Formula; Symmetry; Method; Result
NbI3Br; Cm; HSE06 hybrid DFT; computed band gap 1.35 eV
Ni2F7; Imma; r2SCAN+U; "largest atom-resolved magnetic moment 1.27 μB; magnetisation μ0M 0.11 T; absolute spin polarisation at the Fermi level 100 %; FM stabilisation energy against the most favourable competing order 9 meV per magnetic atom"
YMn6Sn4Ge2; P6/mmm; r2SCAN meta-GGA; "ρ 7.26 g/cc; cohesive energy 3.65 eV atom⁻¹; DOS(EF) 0.67 per eV per atom"
K2AgCuF6; P2_1/c; r2SCAN meta-GGA; "ρ 4.15 g/cc; energy above the convex hull of competing phases -23 meV/atom; cohesive energy 3.62 eV atom⁻¹"
MgFe(OH)4; P-3m1; r2SCAN+rVV10; net magnetic moment μ 0.00 μB/atom
KOsO4Cl; F-43m; GW (G0W0@HSE06); computed band gap 4.85 eV
Sr3Ca3P4; P3m1; DD-r2SCANH with spin-orbit coupling; bandgap difference (lowest direct − fundamental, DD-r2SCANH) 0.12 eV
Ca3Mg; Pm-3m; r2SCAN meta-GGA; "ρ 1.63 g/cc; energy above the convex hull of competing phases 42 meV/atom; cohesive energy 2.00 eV atom⁻¹; DOS(EF) 1.10 per eV per atom"